According to optPBE-vdW, orthorhombic GaMn₄V₃ (Pmmm) (remark: doubtful: the result may owe much to the strain of another method's geometry) has a density of states within about 0.4 eV of the Fermi level of 0.780 states/eV per atom, a spin polarisation near the Fermi level of -23.66 % and a largest spin moment on one atom of 1.647 μB.

According to DFT-LDA, the Ga_In defect in hexagonal In₃Ti₅ (P6₃/mcm) (on 1 of 12 sublattice sites) has a density of states within about 0.4 eV of the Fermi level of 1.211 states/eV per atom.

According to DFT-LDA, Co3SiGe3 (Cm) has a density of states within about 0.4 eV of the Fermi level of 0.824 states/eV per atom.

According to r2SCAN meta-GGA, BaBi4O6Cl2 (I4/mmm) has a density of states within about 0.4 eV of the Fermi level of 0.115 states/eV per atom.

At the vdW-DF2 level, the neutral P_Au defect in tetragonal AuPSr (I4̄m2) (30-atom host supercell) shows a density of states within about 0.4 eV of the Fermi level of 0.249 states/eV per atom.

According to r2SCAN+D3(BJ)-ATM+SOC, Lu substituting for Y (next to 6 Zn) in YZnSn (P63/mmc) (1 in 12) has a density of states within about 0.4 eV of the Fermi level of 0.170 states/eV per atom.

At the rev-vdW-DF2 level, the neutral V_Ti defect (next to 2 C and 4 N) in orthorhombic C₂HfN₂Ti₃ (Pmmm) (32-atom host supercell) shows a density of states within about 0.4 eV of the Fermi level of 0.251 states/eV per atom.

At the vdW-DF-C09 level, orthorhombic CoHfSi (Pnma) shows a density of states within about 0.4 eV of the Fermi level of 0.683 states/eV per atom.

According to DFT (PBEsol), rhombohedral Al₄In₃P₄Sb₃ (R3m) has a density of states within about 0.4 eV of the Fermi level of 0.148 states/eV per atom.

According to DFT (PBEsol), trigonal CdGa₂Pd₂ (P3̄m1) has a density of states within about 0.4 eV of the Fermi level of 0.386 states/eV per atom.

At the HISS level, the Hf_Ti defect in tetragonal Al₂NiRu₂Ti (P4mm) (on 1 of 4 sublattice sites) shows a density of states within about 0.4 eV of the Fermi level of 0.236 states/eV per atom.

At the r2SCAN meta-GGA level, In substituting for Ga (4-fold site) in SrFeGa4 (Pmma) (1 in 16) shows a density of states within about 0.4 eV of the Fermi level of 0.405 states/eV per atom, a spin polarisation near the Fermi level of -31.10 %, a net spin moment of the cell of 6.673 μB and a largest spin moment on one atom of 2.196 μB.

According to r2SCAN+D3(BJ), tetragonal IrPt₃Si₄Zr₂ (P4̄m2) has a density of states within about 0.4 eV of the Fermi level of 0.191 states/eV per atom.

At the DFT (PBEsol) level, hexagonal Al₃LaPd₂ (P6/mmm) shows a density of states within about 0.4 eV of the Fermi level of 0.488 states/eV per atom.

According to DFT (PBEsol), the W_Ta defect (site 2 of 2) in monoclinic Nb₃P₄Ta (Cm) (on 1 of 4 sublattice sites) has a density of states within about 0.4 eV of the Fermi level of 0.267 states/eV per atom.

At the r2SCAN meta-GGA level, orthorhombic Ag₄Au₅In₂ (Pbam) shows a density of states within about 0.4 eV of the Fermi level of 0.278 states/eV per atom.